First-principles data

With r2SCAN+rVV10, we obtain for the reaction O-Mn(iPr-amd)* + H2O + H2O → O-Mn(OH)* + HiPr-amd + H2O (co-reactant's ligand exchange; following O-H* + Mn(iPr-amd)2 → O-Mn(iPr-amd)* + HiPr-amd; the grafted Mn is bonded to one O and one OH of the surface; iPr-amd = N,N'-diisopropylacetamidinato) on silanol-terminated SiO2(101) in the α-cristobalite structure, αOH = 4.9 OH/nm² (single silanols only) (1.63 nm² surface cell) a zero-point vibrational energy (ZPVE) correction to the barrier height, measured from the adsorbed state of -0.16 eV, a zero-point vibrational contribution to the energy of the activated complex, relative to the separated reactants of 0.04 eV, a zero-point correction to the co-adsorption energy of both molecules before reaction of 0.20 eV and a ZPE contribution to the overall reaction energy, with reactants and products both at infinite separation of 0.11 eV.